Computed values

r²SCAN+rVV10 predicts that BaZrO3 (perovskite, 8 f.u. cell, 4 Hf in place of Zr) (one SQS realization, zero-stress geometry, s.g. P42/mmc) (remark: not checked against measurements) has a Zr-site ECoN of 6, a maximum displacement of zirconium atoms from their ideal sites of 0.00 angstrom, an average Hf bond length of 2.085 angstrom, a minimum bond length around Hf of 2.080 angstrom, a Hf-site ECoN of 6 and a maximum displacement of hafnium atoms from their ideal sites of 0.00 angstrom.